First-principles data

## As2BeCsK2Rb (R3m)
PET-MAD-S 1.6 (machine-learned potential) results
Voigt–Reuss–Hill shear modulus: 5.62 GPa
VRH-averaged elastic modulus E: 15.11 GPa
ω_max(Γ) of the simulation cell: 791.9 1/cm
E_mix (ref. Cs2K2BeAs2 and Rb2K2BeAs2, both R-3m): 4.837 meV/atom
Voigt-Reuss-Hill Poisson ratio ν_VRH: 0.344
speed of sound (longitudinal, polycrystalline): 2.870 km/s

## F4LiRh (Cmmm)
rVV10 results
Voigt–Reuss–Hill shear modulus: 26.26 GPa
VRH-averaged elastic modulus E: 69.30 GPa
Voigt-Reuss-Hill Poisson ratio ν_VRH: 0.320
speed of sound (longitudinal, polycrystalline): 4.688 km/s
polycrystalline transverse sound velocity: 2.414 km/s

## InNY2 (R-3m)
SevenNet-l3i5 (machine-learned potential) results
Voigt–Reuss–Hill shear modulus: 35.29 GPa
VRH-averaged elastic modulus E: 93.69 GPa
C11: 126.1 GPa
C12: 61.51 GPa
C13: 70.37 GPa
C33: 167.1 GPa

## Al2Ga2S3Sr2Te5 (P1)
PET-MAD-S 1.6 (machine-learned potential) results
Voigt–Reuss–Hill shear modulus: 16.27 GPa
VRH-averaged elastic modulus E: 40.70 GPa
ω_max(Γ) of the simulation cell: 440.4 1/cm
E_mix (ref. SrGaAlTe4 and SrGaAlS4, both P4/nbm): 41.34 meV/atom
Voigt-Reuss-Hill Poisson ratio ν_VRH: 0.251
speed of sound (longitudinal, polycrystalline): 3.347 km/s

## CGeMo2 (R3m)
SevenNet-0 (machine-learned potential) results
Voigt–Reuss–Hill shear modulus: 50.66 GPa
VRH-averaged elastic modulus E: 139.1 GPa
C11: 249.3 GPa
C12: 143.8 GPa
C13: 146.9 GPa
C33: 265.9 GPa

## IrMgSb (F-43m)
PET-OMat-S (machine-learned potential) results
Voigt–Reuss–Hill shear modulus: 46.54 GPa
VRH-averaged elastic modulus E: 122.5 GPa
C11: 164.0 GPa
C12: 84.13 GPa
C44: 51.54 GPa
Voigt-Reuss-Hill Poisson ratio ν_VRH: 0.316

## HfN3TiW (I4mm)
MACE-MPA-0 (machine-learned potential) results
Voigt–Reuss–Hill shear modulus: 96.56 GPa
VRH-averaged elastic modulus E: 259.0 GPa
C11: 504.2 GPa
C12: 288.0 GPa
C13: 177.8 GPa
C33: 296.8 GPa

## Nb2AsP (Pc)
DFT-PBEsol results
Voigt–Reuss–Hill shear modulus: 107.7 GPa
VRH-averaged elastic modulus E: 271.7 GPa
ω_max(Γ) of the simulation cell: 375.4 1/cm
E_mix (ref. NbAs and NbP, both I41md): 17.64 meV/atom
Voigt-Reuss-Hill Poisson ratio ν_VRH: 0.262
speed of sound (longitudinal, polycrystalline): 6.710 km/s

## Be3S8Zn5 (P3m1)
PET-OMat-S (machine-learned potential) results
Voigt–Reuss–Hill shear modulus: 38.93 GPa
VRH-averaged elastic modulus E: 99.61 GPa
C11: 124.7 GPa
C12: 49.86 GPa
C13: 42.31 GPa
C33: 160.7 GPa

## O8PbZr3 (C222)
SevenNet-l3i5 (machine-learned potential) results
Voigt–Reuss–Hill shear modulus: 31.22 GPa
VRH-averaged elastic modulus E: 87.72 GPa
ω_max(Γ) of the simulation cell: 740.6 1/cm
E_mix (ref. PbO2 and ZrO2, both I41/amd): 16.43 meV/atom
Voigt-Reuss-Hill Poisson ratio ν_VRH: 0.405
speed of sound (longitudinal, polycrystalline): 5.942 km/s

## ordered Al0.4Ga0.6N (Imm2)
DFT-PBEsol results
Voigt–Reuss–Hill shear modulus: 110.9 GPa
VRH-averaged elastic modulus E: 279.3 GPa
Voigt-Reuss-Hill Poisson ratio ν_VRH: 0.260
empirical Vickers hardness estimate: 16.74 GPa
speed of sound (longitudinal, polycrystalline): 8.242 km/s

## Hg5S3SeTe (Imm2)
DFT-PBEsol results
Voigt–Reuss–Hill shear modulus: 13.04 GPa
VRH-averaged elastic modulus E: 36.19 GPa
Voigt-Reuss-Hill Poisson ratio ν_VRH: 0.388
speed of sound (longitudinal, polycrystalline): 3.019 km/s
polycrystalline transverse sound velocity: 1.292 km/s
ΘD (elastic): 143.6 K